Computed values

[DFT-PBEsol] Au4Ag (C2/m), +1.5% uniaxial strain along [010], other dimensions held: mean distance to the nearest neighbour = 2.866 Å, shortest distance from Au to its first shell of neighbours = 2.860 Å, longest distance from Au to its first shell of neighbours = 2.930 Å
[DFT-PBEsol] InGa5P3As3 (Pm, monoclinic), -4.5% uniaxial strain along [100], other dimensions held: mean distance to the nearest neighbour = 2.351 Å, shortest distance from Ga to its first shell of neighbours = 2.285 Å, longest distance from Ga to its first shell of neighbours = 2.435 Å
[r²SCAN+D3(BJ)] titanic chloride (TiCl4) (P2/c, monoclinic), on the lattice of ZrCl4: mean distance to the nearest neighbour = 2.267 Å, mean distance from the Ti site to its 6 nearest neighbours = 2.380 Å
[DFT-PBEsol] Li3Ti2Ir3B (R3m, rhombohedral), on the lattice of Li3Zr2Ir3B: mean distance to the nearest neighbour = 2.198 Å, mean distance from the Ti site to its first shell of neighbours = 2.825 Å
[DFT-PBE] ordered In0.5Ga0.5As (R3m, rhombohedral), -4.5% biaxial strain in the (0001) plane, other dimensions held: mean distance to the nearest neighbour = 2.489 Å, shortest distance from Ga to its first shell of neighbours = 2.436 Å, longest distance from Ga to its first shell of neighbours = 2.464 Å
[DFT-PBE] alpha-MnTe (P63/mmc), -3% biaxial strain in the (0001) plane, other dimensions held: mean distance to the nearest neighbour = 2.793 Å, shortest distance from Mn to its first shell of neighbours = 2.793 Å, longest distance from Mn to its first shell of neighbours = 3.202 Å
[DFT-PBEsol] Fe2Co3Ni3 (P4mm, tetragonal), -2.25% uniaxial strain along [110], other dimensions held: mean distance to the nearest neighbour = 2.410 Å, shortest distance from Fe to its first shell of neighbours = 2.410 Å, longest distance from Fe to its first shell of neighbours = 2.467 Å
[DFT-r2SCAN] Ba2FeNbO6 (P4/mmm), +3.6% uniaxial strain along [001], other dimensions held (remark: not the ground state): mean distance to the nearest neighbour = 2.165 Å, shortest distance from Nb to its first shell of neighbours = 1.980 Å, longest distance from Nb to its first shell of neighbours = 2.017 Å
[DFT-PBEsol] AuAgAl (R3m, rhombohedral), +1.2% shear strain between [0001] and [11-20]: mean distance to the nearest neighbour = 2.651 Å, shortest distance from Al to its first shell of neighbours = 2.633 Å, longest distance from Al to its first shell of neighbours = 2.967 Å
[DFT (LDA)] hafnium germanate (HfGeO4) (Pc, monoclinic), on the lattice of HfZrO4: mean distance to the nearest neighbour = 1.903 Å, mean distance from the Ge site to its 7 nearest neighbours = 2.123 Å
[DFT-PBEsol] Nb7CrN8 (P-3m1, trigonal), on the lattice of Mo7CrN8: mean distance to the nearest neighbour = 2.115 Å, mean distance from the Nb site to its 6 nearest neighbours = 2.151 Å
[rev-vdW-DF2] WMnP2Br2 (P-6m2, hexagonal), on the lattice of WMoP2Br2: mean distance to the nearest neighbour = 2.523 Å, mean distance from the Mn site to its 6 nearest neighbours = 2.582 Å
[DFT-PBE] KTiS2 (R-3m, rhombohedral), +3% biaxial strain in the (11-20) plane, other dimensions held: mean distance to the nearest neighbour = 2.700 Å, shortest distance from S to its first shell of neighbours = 2.537 Å, longest distance from S to its first shell of neighbours = 2.574 Å
[DFT-PBEsol] Zn2ZrTiO6 (R3, rhombohedral), on the lattice of Cd2ZrTiO6: mean distance to the nearest neighbour = 1.921 Å, mean distance from the Zn site to its 3 nearest neighbours = 1.968 Å
[DFT-r2SCAN] CoBr2, sheet: mean distance to the nearest neighbour = 2.589 Å, height between the outermost atoms = 2.849 Å, lattice constant a = 3.745 Å, mean distance from the Co site to its 6 nearest neighbours = 2.589 Å
[DFT-PBEsol] Ge2PBr, two-dimensional structure, +2% biaxial strain in its plane: mean distance to the nearest neighbour = 2.482 Å, height between the outermost atoms = 8.370 Å, shortest distance from Br to its first shell of neighbours = 2.664 Å, longest distance from Br to its first shell of neighbours = 2.664 Å
[DFT-PBEsol] Fe3PtNi8 (Pmmm, orthorhombic), +3% biaxial strain in the (100) plane, other dimensions held: mean distance to the nearest neighbour = 2.510 Å, shortest distance from Ni to its first shell of neighbours = 2.502 Å, longest distance from Ni to its first shell of neighbours = 2.638 Å
[DFT-PBE] KLaSn2O6 (P4/mmm, tetragonal), +1.5% biaxial strain in the (001) plane, other dimensions held: mean distance to the nearest neighbour = 2.231 Å, shortest distance from Sn to its first shell of neighbours = 2.045 Å, longest distance from Sn to its first shell of neighbours = 2.103 Å
[DFT-PBEsol] Au2ZnSnTe4 (I-42m, tetragonal), +3.38% shear strain between [110] and [001]: mean distance to the nearest neighbour = 2.683 Å, shortest distance from Te to its first shell of neighbours = 2.642 Å, longest distance from Te to its first shell of neighbours = 2.857 Å
[DFT-PBE] tin triphosphide (SnP3) (R-3m, rhombohedral), +4.5% uniaxial strain along [0001], other dimensions held: mean distance to the nearest neighbour = 2.356 Å, shortest distance from Sn to its first shell of neighbours = 2.728 Å, longest distance from Sn to its first shell of neighbours = 3.056 Å
[PBE+D3(BJ)] hafnium(IV) chloride (HfCl4) (P2/c, monoclinic), -3% uniaxial strain along [001], other dimensions held: mean distance to the nearest neighbour = 2.370 Å, shortest distance from Hf to its first shell of neighbours = 2.306 Å, longest distance from Hf to its first shell of neighbours = 2.649 Å
[DFT (LDA)] La2ScV (Pmm2, orthorhombic), on the lattice of La2ScNb: mean distance to the nearest neighbour = 3.094 Å, mean distance from the V site to its 12 nearest neighbours = 3.244 Å
[PBE+D3(BJ)] ZrCl4 (P2/c), +1.5% biaxial strain in the (010) plane, other dimensions held: mean distance to the nearest neighbour = 2.399 Å, shortest distance from Cl to its first shell of neighbours = 2.327 Å, longest distance from Cl to its first shell of neighbours = 2.678 Å
[DFT-PBEsol] NbW2Mo (Pmmm, orthorhombic), +1.12% shear strain between [100] and [001]: mean distance to the nearest neighbour = 2.740 Å, shortest distance from W to its first shell of neighbours = 2.740 Å, longest distance from W to its first shell of neighbours = 2.769 Å